Calculated properties

[r2SCAN+rVV10] I-4 Hg2GeSe4(001) on Ia-3 Mg3P2(110): work of separation = 0.70 J/m², shortest distance across = 2.31 Å, interface dipole = 0.19 eV
[r2SCAN+rVV10] cubic potassium zinc fluoride (110) deposited on orthorhombic lanthanum indate (100): work of separation = 2.01 J/m², shortest distance across = 1.94 Å, interface dipole = 0.50 eV
[r2SCAN+rVV10] monoclinic molybdenum dioxide (101̄) deposited on tetragonal cobalt(II) fluoride (101) (remark: this method failed a lab check: work of separation): work of separation = 2.30 J/m²
[r2SCAN+rVV10] C2/m NbAs2(20-1) on P63/mmc Ru(10-10): work of separation = 3.91 J/m², shortest distance across = 2.37 Å, contact potential = 0.26 eV
[r2SCAN+rVV10] orthorhombic ditungsten carbide (010) deposited on cubic VRh₃ (111): work of separation = 5.30 J/m², shortest distance across = 2.05 Å, contact potential = -0.38 eV
[r2SCAN+rVV10] tantalum nitride (112̄0) (P6̄m2) deposited on rhombohedral boron (101̄1) (remark: this method failed a lab check: work of separation): work of separation = 4.00 J/m²
[r2SCAN+rVV10] Fm-3m Na2Te(110) on I41/amd TiO2(101): work of separation = 0.70 J/m², shortest distance across = 2.22 Å, interface dipole = -0.72 eV
[r2SCAN+rVV10] orthorhombic FeAl₆ (001) deposited on cubic niobium carbide (100): work of separation = 1.84 J/m², shortest distance across = 1.83 Å, contact potential = 0.69 eV
[r2SCAN+rVV10] tetragonal tungsten monoboride (001) deposited on monoclinic aluminum niobate (110) (remark: this method failed a lab check: work of separation): work of separation = 1.24 J/m²
[r2SCAN+rVV10] cubic LaMg (110) deposited on cubic PtSn₂ (110): work of separation = 2.05 J/m², shortest distance across = 2.75 Å, contact potential = -1.11 eV
[r2SCAN+rVV10] orthorhombic copper germanium telluride (010) deposited on tetragonal AlInAs₂ (100) [zincblende (110)] (remark: this method failed a lab check: work of separation): work of separation = 1.24 J/m²
[r2SCAN+rVV10] orthorhombic rhodium(III) oxide (100) deposited on rhombohedral ferric oxide (011̄2): work of separation = 3.19 J/m², shortest distance across = 1.99 Å, interface dipole = -0.41 eV
[r2SCAN+rVV10] Al(111) on LiF(001) (rock salt structure) (remark: this method failed a lab check: a work of adhesion's change between two substrates): work of separation = 0.22 J/m², work of adhesion (at most twice the metal's surface energy) = 0.22 J/m², contact angle = 142 degrees
[r2SCAN+rVV10] tetragonal InGaAs₂ (100) [zincblende (110)] deposited on hexagonal boron nitride (0001): work of separation = 0.25 J/m², shortest distance across = 3.41 Å, interface dipole = 0.26 eV
[r2SCAN+rVV10] hexagonal cadmium sulfide (112̄0) deposited on tetragonal copper aluminum disulfide (110): work of separation = 0.45 J/m², shortest distance across = 2.24 Å, interface dipole = -0.51 eV
[r2SCAN+rVV10] orthorhombic neodymium(III) sulfide (101) deposited on cubic SiGe (110): work of separation = 0.77 J/m², shortest distance across = 2.24 Å, interface dipole = -1.02 eV